Computed values

r²SCAN gives CoAgCuBr4 (I-4) a magnetic moment of 0.43 μB per atom.